DFT results

Compound & Symmetry & System & Functional & Remark & Surface energy σ [J/m²] \\
\hline
NbWMo2 (100) & Immm & 9.5 Å film & optB86b-vdW & doubtful: it includes the strain energy of another functional's geometry & 3.79 \\
Y2CoAl4Ge2 & I4/mmm & (101) surface, 8.0 Å film & N12 & - & 1.71 \\
ordered In0.2Ga0.8As (100) & I-4m2 & 6.1 Å film & SevenNet-l3i5 (machine-learned potential) & - & 0.54 \\
Pt2Te (10-11) & P6_3/mmc & 12.6 Å film & SCAN+rVV10 & doubtful: it includes the strain energy of another functional's geometry & 1.38 \\